Computed values

## Rh(111) surface under thermal ALD of Rh with [RhCl(CO)2]2, O2 and H2 supplied in turn, doses: 10 Pa for 2 s then 100 Pa for 10 s then 100 Pa for 10 s, with 5 s purges
a mean-field microkinetic model on RPBE//rev-vdW-DF2 (worse than guessing on published processes) results
remark: this model missed its lab check; the model has no sink for the precursor's carbon, so any that stays limits growth; self-limited growth
net growth per cycle (GPC) of Rh at 100 °C: 2.2 atoms/nm²